First-principles data

We ran PBEsol on Ni_Pd (4-fold site) in Pd2BaP2 (space group Cmme, orthorhombic) (on 1 of 12 sublattice sites) and found that its substitution energy is 0.38 eV. When Bi_As in HfBaAs2O8 (space group P-3, trigonal) (on 1 of 6 sublattice sites) is calculated with HSE06 (remark: doubtful: it includes the strain energy of another functional's geometry), the substitution energy is 3.98 eV. We ran HSE06 on Au_Cu in copper(II) metasilicate (space group Pmma, orthorhombic) (on 1 of 6 sublattice sites) (remark: not the ground state; doubtful: it includes the strain energy of another functional's geometry) and found that its substitution energy is 3.11 eV. We ran HSE06 on Ti_Nb in Co9WNbTa (space group C2, monoclinic) (on 1 of 4 sublattice sites) (remark: doubtful: it includes the strain energy of another functional's geometry) and found that its substitution energy is -0.79 eV. We ran r2SCAN+D3(BJ)-ATM on Sb substituting for Se in CdHg2S2Se (space group C2) (1 in 4) and found that its substitution energy is 1.35 eV. We ran PET-MAD-S 1.6 (machine-learned potential) on B_Ge in half-Heusler NiZrGe (on 1 of 8 sublattice sites) and found that its substitution energy is 2.40 eV. We ran BLYP on Ru substituting for Ir in BaIr2In9 (space group P6/mmm) (1 in 4) (remark: doubtful: it includes the strain energy of another functional's geometry) and found that its substitution energy is 0.20 eV. When Ni substituting for Si (3-fold site) in LaPtSi2 (space group C2/c) (1 in 16) is calculated with PET-OMat-S (machine-learned potential), the substitution energy is 0.73 eV.